{"compound": "tetragonal Cr3Ta5", "space_group": "P4/mmm", "method": "r²SCAN", "density of states within about 0.2 eV of the Fermi level [states/eV per atom]": 1.110}